ordered Ge2.5Si0.5N4 [Pm] by DFT-PBEsol → computed largest eigenvalue gap in the neighborhood of the Fermi level 2.374 eV, computed energy of the lowest unoccupied state relative to the highest occupied state 2.374 eV
In2Ga2As3Sb [Amm2] by PBE+D3(BJ) → heat of formation -0.17 eV atom⁻¹
ordered Sn0.1Ge0.9 [R3m], Al substituting for Sn (AlSn), substituted fraction x = 1/4 by GFN1-xTB (tight binding) → density of states within about 0.4 eV of the Fermi energy 0.114 states/eV per atom
ordered InAs0.4Sb0.6 [R3m] by PET-MAD-S 1.6 (machine-learned potential) → heat of formation -0.27 eV atom⁻¹
Ru-Ti compound RuTi [Pm-3m], (110) slab, 6.4 Å thick film by DFT-PBEsol → workfunction 4.68 eV
vanadium aluminum gallium oxide V2AlGaO6 [R3] by vdW-DF2 → maximum spin magnetic moment on a single atom 1.799 μ_B
Ru-Co-Al compound RuCoAl [Cmcm], (001) slab, 4.2 Å thick film by DFT-PBEsol → total magnetic moment per atom 0.75 μ_B/atom
L11 PtCu [R-3m], (10-10) surface, 5.5 Å film by DFT-PBE → surface formation energy 1.79 J/m^2
Sn2SeSO8, sheet by PBE0@PBE (remark: doubtful) → ionization potential 9.00 eV
MgZnO2 [P3m1] by DFT-PBE → lattice parameter along the a axis 3.298 Å, unit-cell parameter c 20.87 Å
ZrTiBr3Cl3 [P31m], neutral Cl vacancy, 24-atom cell, from the pure elements by DFT (LDA) (remark: doubtful: it includes the strain energy of another functional's geometry) → energy of formation 4.17 eV
Zn6SeTe5 [C2], (100) surface, 6.4 Å film by PW91 (remark: doubtful: it includes the strain energy of another functional's geometry) → surface formation energy 0.33 J/m^2
ditantalum pentoxide [Cmmm] by DFT-PBE → lattice parameter along the a axis 3.876 Å, cell parameter along the b axis 13.14 Å, unit-cell parameter c 3.894 Å
indium trifluoride [R-3c], neutral F vacancy (VF), 32-atom cell, In-rich growth conditions by MACE-MPA-0 (machine-learned potential) → energy of formation 0.60 eV
ordered Hf0.25Ti0.75O2 [P2/m], Ta substituting for Ti (TaTi) (site 1 of 2), substituted fraction x = 1/6 by DFT-r2SCAN → maximum spin magnetic moment on a single atom 0.213 μ_B
niobium chromium germanide NbCrGe [P-62m], (10-10) slab, 11.6 Å thick film by DFT-PBEsol (remark: doubtful) → surface formation energy 2.76 J/m^2